When the (110) surface of In2V2O7 (C2/m) (15.4 Å film) is calculated with vdW-DF-cx, the largest on-site spin moment is 0.895 μB. We ran r2SCAN+rVV10 on B2 CoFe and found that its total spin moment m_s of the cell is 77.01 μB and its largest on-site spin moment is 3.096 μB. Experimentally, it has an ordered moment of 3 μB (B2, for Fe, ordered alloy, approximate value, polarised neutron diffraction). We ran EAM (force field) on the (100) face of AgCu₉ (#65) (d_slab = 5.5 Å) and found that its E_surf is 1.26 J/m2. When the point defect Cu_{Ag} in AgInIrMg (#216) (1/8 substitution) is calculated with DFT-PBEsol, the electronic DOS in a window of about ±0.4 eV centered on the Fermi energy is 0.385 states/eV per atom. When the point defect Cr_{V} (6-fold site) in Ta₄V₉ (#166) (1/36 substitution) is calculated with DFT-r2SCAN, the electronic DOS in a window of about ±0.4 eV centered on the Fermi energy is 1.070 states/eV per atom. When the point defect Ti_{Mn} in MnNbRu₂ (#123) (1/8 substitution) is calculated with DFT-r2SCAN (remark: doubtful: it includes the strain energy of another functional's geometry), the substitution energy E_sub is -1.20 eV. When the (10-10) surface of HfCu2Al (P63/mmc) (10.8 Å film) is calculated with HSE03, the electronic DOS in a window of about ±0.2 eV centered on the Fermi energy is 0.405 states/eV per atom. When the (010) face of NiRu₄ (#71) (d_slab = 7.4 Å) is calculated with DFT (LDA), the electronic DOS in a window of about ±0.2 eV centered on the Fermi energy is 1.403 states/eV per atom. We ran SCAN+rVV10 on GeMn₃Si (#166) (remark: doubtful: it includes the strain energy of another functional's geometry) and found that its E_form is -0.14 eV per atom. We ran DFT-r2SCAN on the point defect Zr_{Sc} in AsNbSc (#129) (1/8 substitution) and found that its substitution energy E_sub is 0.05 eV. When the neutral point defect Va_{Cu} (site 2 of 2) in Cu₂S₄SnZn (#82) (relative to the pure elements, supercell of 32 atoms) is calculated with DFT-r2SCAN, the formation energy E_f is 0.89 eV. When the point defect Ga_{Co} in CCo₂MnSc (#10) (1/12 substitution) is calculated with DFT-PBEsol, the substitution energy E_sub is 1.43 eV. We ran DFT-r2SCAN on Hf₄PSi (#124) and found that its lattice parameter a is 6.443 Å, its cell length c is 5.222 Å, its mass per unit volume is 11.84 g/cc, its mean nearest-neighbour (NN) spacing is 2.695 Å and its separation of the closest pair of atoms is 2.611 Å. We ran DFT-PBEsol on Mg2CdSe3 (Cc) and found that its V/N is 26.8 Å^3/atom. When the neutral point defect Oᵢ in CaMo₂O₄ (#63) (relative to the pure elements, supercell of 42 atoms) is calculated with r2SCAN+D3(BJ), the formation energy E_f is -1.14 eV. When the neutral point defect Hᵢ in C₂Zr₃ (#166) (35-atom supercell) is calculated with rev-vdW-DF2, the electronic DOS in a window of about ±0.4 eV centered on the Fermi energy is 0.528 states/eV per atom. We ran DFT-r2SCAN on Ni substituting for Co in NbIrCo2 (P4/mmm) (1 in 16) and found that its electronic DOS in a window of about ±0.4 eV centered on the Fermi energy is 0.739 states/eV per atom. When the (112̄0) face of Br₆CsPbTl (#149) (d_slab = 3.8 Å) is calculated with DFT-PBEsol, the ionization potential is 6.39 eV. We ran MS2 on the point defect As_{Ru} in Al₃Ru₂ (#139) (25% As doping) and found that its electronic DOS in a window of about ±0.4 eV centered on the Fermi energy is 0.218 states/eV per atom. We ran MS-B86bl on Bi₃S₆Si (#36) and found that its electronic DOS in a window of about ±0.4 eV centered on the Fermi energy is 0.353 states/eV per atom. We ran DFT-PBEsol on the point defect S_{O} (6-fold site) in Li₃O₄Sb (#13) (4.17% S doping) and found that its lattice parameter a is 5.208 Å, its unit-cell edge length b is 6.158 Å, its cell length c is 5.183 Å, its average distance from the impurity site to the 6 nearest atoms is 2.329 Å and its atomic volume change ΔΩ/Ω_0 is 4.011 %. When the (112̄0) face of C₄MoSiW₂ (#156) (d_slab = 6.2 Å) is calculated with HISS+SOC (remark: doubtful: this k-mesh is coarse for a metal), the work function φ is 4.77 eV. When the neutral point defect Sn_{Si} in Ge₂Se₈SiSn (#81) (relative to the pure elements, supercell of 48 atoms) is calculated with r2SCAN+D3(BJ)-ATM, the formation energy E_f is 0.37 eV. When O₄SeTe (#26) is calculated with GW (G₀W₀@r2SCAN), the median energy of optical transitions is 8.447 eV. We ran DFT-r2SCAN on Hf₃MgN₅Zr (#8) and found that its mean nearest-neighbour (NN) distance of hafnium for a coordination number of 6 is 2.246 Å and its mean nearest-neighbour (NN) distance of zirconium for a coordination number of 6 is 2.274 Å. When Mo₂TaW (#123) is calculated with DFT-PBEsol, the softest optical mode frequency at q = 0 (negative if unstable) is 115.5 cm-1. We ran DFT-HSE06 on a (0001) film of Fe2Co2Ge (about 12 Å thick (on the ordered crystal's own axes), with Ru for the outermost Fe) and found that its calculated electronic band gap is 0.00 eV. We ran DFT-r2SCAN on the point defect Pd_{Pt} (9-fold site) in HfNiPt₂Si₄ (#6) (1/8 substitution) and found that its lattice parameter a is 5.434 Å, its unit-cell edge length b is 3.711 Å, its cell length c is 5.912 Å, its average distance from the impurity site to the 9 nearest atoms is 2.650 Å and its atomic volume change ΔΩ/Ω_0 is -0.144 %. When the (010) face of GePd₃ (#62) (d_slab = 3.9 Å) is calculated with HISS, the calculated electronic band gap is 0.00 eV. When the (111) face of Ca₆Mg₂N (#225) (d_slab = 11.8 Å) is calculated with DFT-PBEsol, the E_surf is 0.59 J/m2. We ran DFT (LDA) on the (100) surface of Rb2CaSn2Se4 (C2/m) (7.7 Å film) and found that its ionization potential is 4.70 eV. We ran SevenNet-0 (machine-learned potential) on OSrTeZn (#186) and found that its Voigt–Reuss–Hill shear modulus is 19.34 GPa, its Young's modulus (Voigt–Reuss–Hill average) is 51.12 GPa, its elastic constant C11 is 74.92 GPa, its elastic constant C12 is 38.84 GPa, its elastic constant C13 is 32.88 GPa and its elastic constant C33 is 71.16 GPa.